First-principles data

cadmium diarsenide (CdAs$_{2}$) [I4$_{1}$22]; r2SCAN+D4; magnetization M: 0.00 μB/atom
Ba$_{6}$ZrO$_{8}$ [Fm$\bar{3}$m]; HSE; volume: 20.7 Å³/atom
RbPt$_{2}$Se$_{3}$ [R$\bar{3}$m]; r²SCAN; incompressibility: 30 GPa
Ca$_{2}$Pd$_{4}$As$_{3}$ [I$\bar{4}$m2], (001) surface; r²SCAN; surface energy per unit area: 0.86 J m⁻²
LaSiTe3 [P21/c]; HSE; highest principal lattice thermal conductivity at 300 K from the Peierls–Boltzmann equation with the HSE06 hybrid functional: 1.00 W/mK
Cd3Te2S [Cmc21], temperature: 300; r2SCAN+rVV10; lattice thermal conductivity along the c axis at 300 K (BTE, r2SCAN): 3.17 W/mK
Ca$_{6}$TiO$_{8}$ [Fm$\bar{3}$m]; r2SCANh; computed direct gap E$_{g}$^dir: 4.92 eV; calculated density: 3.33 g/cm3; energy relative to the most stable decomposition products: 14 meV per atom
La2Cd6Sn3 [P-62m], (11-21) surface; r²SCAN; surface energy per unit area: 0.70 J m⁻²
RbSn$_{3}$ [P6$_{3}$/mmc]; r²SCAN; volume: 36.7 Å³/atom
AcIrI [P4/nmm]; rev-vdW-DF2; volume: 31.2 Å³/atom
Au$_{2}$ZnGa$_{2}$ [P6$_{3}$/mmc]; Meep, on r2SCAN; image contrast of the mask's dense lines: 94.2 %; mask ΔBF between two pitches: 14.8 nm
ordered Ti$_{2}$Ga$_{2.5}$Al$_{0.5}$ [P4/m]; G0W0 from r2SCAN; G0W0 electron lifetime at 2 eV: 4.9 fs; G0W0 electron inelastic mean free path at 2 eV: 1.1 nm; G0W0 electron inelastic mean free path at 5 eV: 0.63 nm; quasihole lifetime at 2 eV from one-shot GW: 5.2 fs; hole IMFP at 2 eV (G0W0): 1.9 nm
SbTeI [C2/m]; r2SCAN with independent particles and HSE06's gap, at long wavelengths; long-wavelength birefringence in the independent-particle approximation: 0.528; zero-frequency IPA refractive index n(0): 3.48
Zr$_{4}$SiC$_{3}$ [P6$_{3}$/mmc], compare: mixture; LDA; LDA equilibrium volume: 14.05 Å³/atom; LDA formation energy: -0.909 eV atom⁻¹
alpha-strontium metasilicate; G0W0 with spin-orbit coupling; computed band gap: 7.83 eV
BaTi(PO$_{4}$)$_{2}$ [C2/c]; r²SCAN; calculated density: 3.73 g/cm3; energy relative to the most stable decomposition products: -33 meV per atom; cohesive energy: 5.99 eV atom⁻¹
AgGa(SeO$_{4}$)$_{2}$ [C2/m]; HSE; volume: 14.2 Å³/atom
TiVS$_{3}$ [P2$_{1}$/m]; r²SCAN; maximum local magnetic moment: 1.60 μB; μ$_{0M}$: 0.00 T; magnitude of the spin polarization at the Fermi level: 0.00 %; lowest energy among non-FM spin configurations, referenced to FM: -14 meV per magnetic atom
WMn$_{2}$Ni$_{9}$ [P4/mmm]; r²SCAN; volume: 11.4 Å³/atom
BeZnSi$_{2}$P$_{4}$ [I$\bar{4}$2m]; HSE; volume: 17.7 Å³/atom
AgHg$_{2}$AlTe$_{4}$ [I$\bar{4}$2m]; r²SCAN; high-frequency dielectric constant ε$_{∞}$ (r2SCAN): 10.67
FeGaAl [Pmmm]; r²SCAN; maximum local magnetic moment: 1.92 μB; μ$_{0M}$: 0.00 T; magnitude of the spin polarization at the Fermi level: 0.00 %; lowest energy among non-FM spin configurations, referenced to FM: -83 meV per magnetic atom
Nb$_{3}$W [Fm$\bar{3}$m], (111) surface; r²SCAN; surface energy per unit area: 2.75 J m⁻²
barium zinc oxysulfide (BaZnOS) [Cmcm]; BSE on r2SCAN; X-ray linear dichroism (XLD) at the sulfur K edge: 0.32 Mb; BSE depth of the lowest-energy S K-edge XAS peak below the CBM: -0.6 eV
Mn$_{7}$F$_{16}$ [R$\bar{3}$]; r²SCAN; incompressibility: 72 GPa
TlSb$_{3}$S$_{5}$ [P2$_{1}$/c], (010) surface; r2SCAN+rVV10; surface energy per unit area: 0.33 J m⁻²
sodium tellurite (Na$_{2}$TeO$_{3}$) [P$\bar{3}$]; HSE; magnetization M: 0.00 μB/atom
Rh$_{2}$TaGa [Fm$\bar{3}$m], (211) surface; GGA-PBEsol; surface energy per unit area: 1.78 J m⁻²
NaNi$_{4}$As$_{3}$ [P4/mmm]; r²SCAN; computed band gap: 0.00 eV
SrSbBr [P2$_{1}$/m]; r2SCAN+rVV10; incompressibility: 39 GPa
wolframite indium niobate; r2SCAN, averaged at 300 K, over all directions; average hole effective mass: 2.66 m_0
fluoroperovskite cesium calcium fluoride; r²SCAN; volume: 18.4 Å³/atom